First-principles data

orthorhombic Co3GeMn3Si2Zr3 [Imm2, #44] | optB88-vdW (remark: doubtful: it includes the strain energy of another functional's geometry) | energy relative to the composition-weighted average of ZrMnCoGe and ZrMnCoSi in their F-43m forms -0.189 meV atom⁻¹
trigonal ordered Si0.5Ge0.5 [P3m1, #156] | r2SCAN | computed smallest valence-to-conduction band gap at the same k-point 1.109 eV
tetragonal CaPt3Sc2 [P4/mmm, #123] | PBEsol | e-ph resistivity at 300 K (I ∥ ab) 9.126 μΩ-cm | ρ_c (phonon-limited, 300 K) 9.440 μΩ-cm | e-ph coupling constant 0.287 | mean free path l_e of conduction electrons at 300 K 11.37 nm
tetradymite-type Bi2SeTe2 [R-3m, #166], -3% axial strain in the [1-100] direction | PET-OMat-S+D3(BJ) (machine-learned potential) | volume 31.5 Å³/atom
monoclinic B2F8V [C2/m, #12] | r2SCAN | highest spin moment of any atom 2.453 μ_B
trigonal LuPd2Sb2Zr [P-3m1, #164] | PBEsol+SOC | electronic DOS in a window of about ±0.2 eV centered on the Fermi energy 0.555 states/eV per atom
triclinic AsIn6N2P2Sb [P1, #1] | HSE12s | electronic DOS in a window of about ±0.4 eV centered on the Fermi energy 0.037 states/eV per atom
tetragonal Ca2MgNSn [P4/mmm, #123] | r2SCAN | a-axis lattice constant 5.058 Å | cell length c 4.129 Å | mass per unit volume 3.728 g cm⁻³ | average nearest-neighbor distance 2.490 Å